Simulation summary

r2SCAN+D3(BJ) run on Rb2GeAs2 [Ibam], V_Rb^0 defect, supercell of 30 atoms (remark: doubtful: the moment doesn't fit the electron count, so bands are partly filled on this k-mesh) finished: calculated widest gap near the Fermi level = 1.164 eV, calculated gap between filled and empty levels = 0.000 eV